Calculated properties

At the r²SCAN + spin-orbit coupling level, TlAuTc2O8 in C2/m shows a r2SCAN gap with SOC of 0.78 eV.